## reaction Ru(dmpd)* + O* → Ru* + CH3C(CH2)CHC(CH3)CH2O* on Ru(0001), dmpd: 2,4-dimethylpentadienyl
rev-vdW-DF2 results
remark: this method missed its lab check; the saddle is only one stage's, and another may be higher; DFT didn't follow the whole path; the saddle is mainly another motion than the bond's breaking
transition-state energy relative to the separately adsorbed reactants: 2.39 eV

## the reaction CH2CHCCH* + O* → CHCHCCH* + OH* on Rh(211)
RPBE//rev-vdW-DF2 results
transition-state energy relative to the separately adsorbed reactants: 1.53 eV

## reaction TiI4* + SiH3* → TiI3* + SiH3I* on Si-terminated TiSi(210) (axes b < c < a)
RPBE//rev-vdW-DF2 results
remark: close to its periodic image, so may depend on the cell's size
transition-state energy relative to the separately adsorbed reactants: 0.57 eV

## the reaction Al(C2H5)3F* + RuF4* → Al(C2H5)2F* + Ru(C2H5)F4* on Al-terminated RuAl(100)
RPBE//rev-vdW-DF2 results
remark: the barrier may be too low, as DFT didn't follow the whole path
transition-state energy relative to the separately adsorbed reactants: 1.23 eV